First-principles data

r2SCAN ΔSCF on r2SCAN+rVV10 geometries predicts that an O atom (in C12H15HfO; bonded to H and Hf; accepting 2 H bonds from O) of the adsorbed product of the step O-Hf(MeCp)2(OMe)* + H2O + H2O → O-Hf(MeCp)2(OH)* + MeOH + H2O (earlier: Hf(MeCp)2Me(OMe) binds at O-H and loses Me as CH4) on OH-terminated α-cristobalite SiO2(101) bearing 4.9 single Si–OH groups per square nanometer (surface coverage 0.61 nm⁻²) (remark: its lab check passed, but had no case like this; the product may have lower forms) has a core-level O 1s binding energy (from the vacuum level of the adsorbate-free surface, calibrated to one measured line) of 537.47 eV, a core-level O 1s binding-energy shift (relative to the substrate's own line) of -0.50 eV, an initial-state part of the O 1s shift (relative to the substrate's own line) of -0.09 eV and a final-state (screening) part of the O 1s shift (relative to the substrate's own line) of -0.41 eV.